crystal & system & method & remark & dopant or impurity segregation energy, bulk Cu substitutional site as zero (negative if trapped) [eV] \\
\hline
Ru-doped Σ11 (113)[1$\bar{1}$0] symmetric tilt grain boundary in fcc Cu & solute on the Cu site 1.2 Å away from the interface plane, boundary area of 0.85 nm² per solute atom & DFT (r2SCAN) & this method missed its lab check & 0.13 \\